First-principles data

DFT-LDA run on MgSiO3 in C2/m, #12, (100) surface, 15.5 Å thick finished: theoretical smallest direct gap = 3.136 eV; vs measured: bulk MgSiO3 (enstatite, Pbca): band gap 8.8 eV (300 K, normal-incidence specular reflectance)
HSE06@PBE run on PbSnTe2 in P4/mmm, #123, (110) surface, 16.2 Å thick finished: theoretical smallest direct gap = 0.689 eV